Simulation summary

Q: What does HSE06 give for Ti substituting for Zr in monoclinic zirconia (charge -1, spin 1/2, about C1 symmetry, nucleus: O with 3 Zr at 2.13 to 2.23 Å and 1 Ti at 2.18 Å, 2.18 Å from the atom with the most spin) (remark: the sign means little, as η is near 1)?
A: The ¹⁷O quadrupolar coupling constant C_Q is -0.63 MHz and the electric field gradient asymmetry parameter is 0.98.

Task: estimate the r2SCAN + one-dimensional multiphonon theory with HSE06 coupling result for N substituting for O in rutile germanium dioxide (spin magnetic moments of 1 and 0 μB in charge states 0 and -1, respectively) (remark: from an extrapolated curve; other routes probably dominate; near or past the s-wave limit, so it only shows fast capture; such values missed their lab check badly, and real capture can be far faster).
Answer: direct multiphonon hole capture cross-section at 300 K, charge state -1 1e-13 cm²

Task: estimate the r2SCAN result for Mo at the Ir(111)/TaN(0001) coincidence interface with Ta-terminated WC-type TaN (most open Ir site substituted (one solute per 1.02 nm²), 16:13 commensurate cells, misorientation 13.9°, TaN strains 2.7% and 2.7%) (remark: not checked against measurements; an idealized interface, with no sites tried inside the TaN).
Answer: solute binding energy relative to a substitutional site in bulk Ir, negative if bound 1.04 eV

Q: What does r2SCAN with half a core hole give for an O atom (neighbours Zn at 1.91 Å (which has 4 O), Zn at 2.00 Å (5 O), In at 2.11 Å (6 O), Zn at 2.40 Å (5 O)) in amorphous ternary oxide containing indium and zinc in a mole ratio of 1 to 2 (quenched structure 3, no defects, broadening of 1 eV, energy axis shifted so the ZnO peak matches experiment) (remark: such values missed their lab check; a learned potential made the glass)?
A: The O K-edge absorption onset at a cross section of 0.25 Mb is 531.71 eV, the center of mass of the O K-edge XAS spectrum between 528 and 548 eV is 538.56 eV, the O K-edge XAS peak position (1st of 2 peaks) is 534.1 eV and the E_peak (O K-edge XAS, 2nd of 2 peaks) is 539.4 eV.

Task: estimate the PBE0-D3(BJ)//ωB97X-D3(BJ) result for the gas-phase abstraction Ti(N(CH3)2)2Cl2 + SiCl3 → Ti(N(CH3)2)2Cl + SiCl4 (remark: the same calculation in ωB97M-V missed its lab check on transition metals' reaction enthalpies).
Answer: enthalpy change of the reaction at 298 K -15.0 kJ mol⁻¹

Task: estimate the HSE06 result for Te on As's site next to a vacancy of As in zinc-blende GaAs (F-43m) (net spin 1 μB at charge +1 and 0 μB at charge 0) (remark: one charge is never the lowest (negative U); such values missed their lab check).
Answer: Franck–Condon energy E_FC in final charge state 0, from the ground-state geometry of initial charge state +1 0.49 eV

Task: estimate the optB88-vdW//rev-vdW-DF2 result for the reaction CH3CH2I* → C2H5* + I* on Ru(0001) precovered with 5.9 CH3 per nm² (1.02 nm² cell) (remark: the same calculation in rev-vdW-DF2 missed its lab check on clean surfaces' barriers).
Answer: transition-state energy relative to the adsorbed reactant 0.10 eV, reverse reaction barrier with respect to separately adsorbed products 1.74 eV and difference in gas-referenced transition-state energy between the covered and clean surfaces (covered − clean) 0.37 eV

Q: What does DD-r2SCAN give for a complex of P substituting for N and an interstitial F atom in GaN (gallium nitride) (μ_tot(q = +3) = 0 μB, μ_tot(q = +2) = 1 μB, q = +2 in a metastable atomic configuration) (remark: it has rearranged away from the named sites; one charge is never the lowest (negative U); from an extrapolated curve; such barriers missed their lab check, and real ones can be far lower)?
A: The ΔE_b for electron capture, q = +3 (classical, from potential energy curves along the configuration coordinate) is 0.00 eV, the Marcus barrier for electron capture in charge state +3 is 0.00 eV and the hole capture barrier from Marcus theory (initial charge state +2) is 0.50 eV.

Q: What does HSE06 give for an interstitial Mn atom in zinc-blende SiGe (F-43m) (an ordered alloy, charge +1, spin 2, about C3v symmetry, nucleus: Ge with 4 Si at 2.40 to 2.46 Å and 1 Mn at 2.81 Å, 2.81 Å from the atom with the most spin, mean of 3 alike) (remark: the isotropic part lacks core polarization)?
A: The smallest-magnitude principal value of the ⁷³Ge hyperfine tensor is -1.83 MHz, the principal HFCC A(⁷³Ge), intermediate in magnitude is -2.12 MHz and the largest-magnitude principal value of the ⁷³Ge hyperfine tensor is -3.93 MHz.

Q: What does r2SCAN give for interstitial H near the interface of SiO2 on Si0.75Ge0.25(110) strained to Si (0.2 Å into the Si0.75Ge0.25 from interface 1, bonded to 1 Si at charge +1, bonded to 1 Si at charge -1, Fermi level at the VBM of Si0.75Ge0.25, against H2 molecules) (remark: one site in one model; not checked against measurements)?
A: The defect formation energy in charge state +1 is 0.68 eV.

Task: estimate the DD-RSH-CAM result for Bi substituting for Zn in MgZnSe2 (P-4m2) (ordered alloy) (remark: this charge state isn't settled).
Answer: nearest-neighbour Bi–Se distance, charge state +2 2.71 Å and displacement of Bi from the lattice site in charge state +2 0.02 Å

Task: estimate the DD-r2SCAN result for Se on Zn's site in zinc-blende ZnSe (F-43m) (net spin 0 μB at charge 0 and 1 μB at charge -1) (remark: a lower electronic state was found; such values missed their lab check).
Answer: E_opt (vertical), electron photoionization to the conduction band from charge -1 1.86 eV and E_em^vert (h⁺ capture, initial q = -1) 0.95 eV

Q: What does HSE06 on r2SCAN+rVV10 geometries give for Co-substituted ZnO in the zinc blende structure, with a Co cation site fraction of 8.33% (σ = 0, single SQS configuration, Zn44Co4O48) (remark: not checked against measurements; a structure has almost no gap, so the k-mesh may be too coarse; an electronic state is unsure)?
A: The energy above the wurtzite phase is 22.8 meV per formula unit.

Q: What does r2SCAN give for an O atom (bonded to 1 In and 2 Zn; 3.97 Å from the defect) at interstitial H (charge +1; as a hydroxyl; nearest metals In at 2.4 Å, Zn at 2.5 Å, In at 2.6 Å, In at 2.7 Å and In at 3.0 Å) in amorphous phase of In-Ga-Zn-O with 5:1:6 cation stoichiometry (remark: such values missed their lab check; a learned potential made the glass)?
A: The ¹⁷O QCC (C_Q) is -3.19 MHz and the quadrupolar asymmetry parameter η_Q is 0.77.

Task: estimate the PBE0-D3(BJ)/SMD//B3LYP-D4 result for the aqueous cleavage of the Si-H bond of Si-H on the dimer of a nine-atom cage cut from Si(100) and capped with H (a cluster model of silicon) by HF with H3O⁺ (3 extra explicit H2O, [preassociated etchant] = 1 M, direct route, no adduct) (remark: this method missed its lab check).
Answer: Gibbs free energy barrier at 25 °C (largest rise from the reactants or any preceding minimum) 130.3 kJ mol⁻¹ and log10 of the Eyring rate constant per bond (s⁻¹) at 25 °C and 1 M preassociated etchant -10.0

Task: estimate the HISS result for Ta on Hf's site in HfZrO4 (Pc) (net spin 1 μB at charge -2 and 0 μB at charge -3) (remark: one charge is never the lowest (negative U)).
Answer: ΔQ (-2/-3) 8.49 amu^½ Å and maximum ionic displacement between the -2 and -3 charge states 0.53 Å

Q: What does HSE06 on r2SCAN geometries give for a Zn atom (bonded to 4 O; 2.60 Å from the defect) at an O vacancy (charge 0; the missing O was bonded to 1 Ga and 3 Zn; nearest metals Zn at 1.2 Å, Ga at 1.9 Å, Zn at 2.3 Å, Zn at 2.6 Å and Zn at 3.6 Å) in amorphous phase of In-Ga-Zn-O with 2:1:2 cation stoichiometry (remark: such values missed their lab check; a learned potential made the glass)?
A: The ⁶⁷Zn C_Q is -33.3 MHz.

Task: estimate the LDA result for perovskite SrZrO3 with 4 Hf for Zr in 8 formula units (one quasi-random cell, stress-free, space group P-1, pseudocubic axes a ≤ b ≤ c, single domain at 0 K and fixed strain) (remark: the same calculation in r2SCAN+rVV10 missed its lab check).
Answer: mean static dielectric constant ε_0 30.2, static dielectric constant along a 32.0, zero-frequency dielectric constant for E ∥ b 29.3 and c-axis static κ 29.5

Q: What does HSE06 give for (V_As + H) near the interface of cation-terminated In0.5Ga0.5As(001) with overlying Al2O3 (2.0 Å below interface 1 on the In0.5Ga0.5As side, top Al2O3/cation-terminated In0.5Ga0.5As(001) interface) (remark: one site in one model; the passivant doesn't stay bonded at the defect; its depth differs with its charge)?
A: The total spin moment in charge state +4 is 0.00 μB, the shortest interatomic distance from the H atom to a bonded neighbour, O, charge state +4 is 1.025 Å and the atomic charge of H in the intrinsic atomic orbital basis, charge state +4 is 0.39 e.

Q: What does HSE06 on r2SCAN+rVV10 geometries give for tetragonal (P42/nmc) Hf0.5Zr0.5O2 with Ba on 6.25% of the cation sites and W on 6.25% of the cation sites (stress-free, one quasi-random Hf14Zr14Ba2W2O64 cell) (remark: not checked against measurements; the tetragonal cell is distorted, and is tetragonal only on average)?
A: The HOMO offset relative to the polar orthorhombic Pca2_1 phase, with levels aligned at the anions is -0.12 eV and the conduction band minimum relative to that of the polar Pca21 phase (aligned at the anions) is 0.29 eV.

Q: What does harmonic transition-state theory on RPBE//rev-vdW-DF2 give for the reaction SiHCl3* → SiCl3* + H* on Si-terminated MnP-type RhSi(011) (axes b < a < c) precovered with 7.6 Cl per nm² (1.58 nm² cell) (remark: the layer rearranges into a higher form than its reference, and a lower one may exist; may be too fast, as any rise to the separated fragments isn't counted)?
A: The log10 of the unblocked reaction probability per gas-surface encounter at 300 °C (no blocking by the layer) is -29.4.

Q: What does rev-vdW-DF2 give for solid Ru(C10H16)(cod) (C10H16 has SMILES C=C[CH-]CCC(C)=C([CH2-])C) (Pbca molecular crystal, 8 f.u. per primitive cell)?
A: The ρ is 1.563 g/cm3, the minimum lattice parameter, min(a, b, c) is 8.748 Å, the length of the second-longest crystallographic axis is 14.166 Å and the maximum cell length is 23.697 Å.

Q: What does rev-vdW-DF2 give for an ordered monolayer of the aminosilane C12H29NSi (O-H* + R-SiMe2(NMe2) → O-SiMe2R* + HNMe2, R = octyl) on hydroxylated monoclinic HfO2(-111), with 2.3 terminal OH and 2.3 bridging OH per nm² (2.29 molecules per nm², 1 per cell) (remark: this kind of calculation missed its lab check; such tilts were far too large)?
A: The chain tilt angle from the surface normal is 65 degrees.

Task: estimate the PBEsol ΔSCF on r2SCAN+rVV10 geometries result for a Si atom (bonded to 4 I, and to Si of the surface) of intact adsorbed SiI4 on bare CoSi2(111), ending in a Si-Co-Si trilayer (coverage 0.91 per nm²) (remark: not checked against measurements; at best metastable, as a reacted form is lower).
Answer: Si 2p3/2 BE shift from Si with 4 bonded I neighbors in SiI4 vapor (WF of the adsorbate-free surface added) -2.58 eV